Simulation summary

[HSE06-D3//r²SCAN+rVV10] HNMe2 adsorbed on α-cristobalite SiO2(101) with 4.9 single silanols per nm², 0.61 intact molecules per nm² (remark: the same calculation in r2SCAN+rVV10 missed its lab check): adsorption energy (negative if bound) = -0.87 eV
[ωB97M-V//r²SCAN+rVV10] Sn(OMe)4 adsorbed on hydroxylated α-Al2O3(0001), with 15.3 bridging OH per nm², coverage 0.73 per nm², intact (remark: not checked against measurements): adsorption energy (negative if bound) = -2.02 eV
[rev-vdW-DF2] Ta(OMe)5 adsorbed on bare Cu(111), 0.67 intact molecules per nm² (remark: the same calculation in r2SCAN+rVV10 missed its lab check; counts from the monomer, though the vapour can be largely dimers): adsorption energy (negative if bound) = -0.99 eV
[RPA+rSE@PBEsol//r²SCAN+rVV10] SiMe3(NMe2) adsorbed on hydroxylated monoclinic HfO2(-111), with 2.3 terminal OH and 2.3 bridging OH per nm², coverage 0.76 per nm², intact (remark: not checked against measurements): adsorption energy (negative if bound) = -1.30 eV
[rev-vdW-DF2] (3-aminopropyl)triethoxysilane adsorbed on bare W(110), 0.67 intact molecules per nm² (remark: the same calculation in r2SCAN+rVV10 missed its lab check): adsorption energy (negative if bound) = -2.51 eV
[r²SCAN+rVV10] DMATMS adsorbed on the bare Pt(111) surface, 0.94 intact molecules per nm² (remark: this method missed its lab check): adsorption energy (negative if bound) = -1.55 eV
[r²SCAN+rVV10//rev-vdW-DF2] adsorbed CH3CHCH2 on Ir(111) (remark: the same calculation in rev-vdW-DF2 missed its lab check): adsorption energy (negative if bound) = -1.60 eV, formation energy (against CH4(g) and H2(g)) = 1.57 eV
[HSE06-D3//r²SCAN+rVV10] ZnEt2 adsorbed on bare Ge(100), with buckled dimers (p(2×2)), coverage 0.78 per nm², intact (remark: the same calculation in r2SCAN+rVV10 missed its lab check; at best metastable, as a reacted form is lower in r2SCAN+rVV10): adsorption energy (negative if bound) = -1.12 eV
[RPBE-D3//r²SCAN+rVV10] 1,2,4-triazole adsorbed on Si(100)-(2×1), with one H on each dimer atom, 0.85 intact molecules per nm² (remark: not checked against measurements): adsorption energy (negative if bound) = -0.23 eV
[RPBE//rev-vdW-DF2] AlH2Br adsorbed on Al/Sc-terminated Al3Sc(111) (remark: the same calculation in rev-vdW-DF2 missed its lab check; some starts fell apart, so it may be short-lived): adsorption energy (negative if bound) = -1.12 eV, formation energy (against Al(s), HBr(g) and H2(g)) = -1.33 eV
[RPBE] N2 on Ru(0001) precovered with 0.25 ML O in hcp sites, (2×2) cell, 0.99 intact molecules per nm² (remark: not checked against measurements): adsorption energy (negative if bound) = -0.37 eV
[RPA@PBEsol//r²SCAN+rVV10] NH3/hydroxylated bixbyite Y2O3(111), bridging OH density 3.1 nm⁻², 0.52 intact molecules per nm² (remark: not checked against measurements; a bond of the surface opens): adsorption energy (negative if bound) = -0.76 eV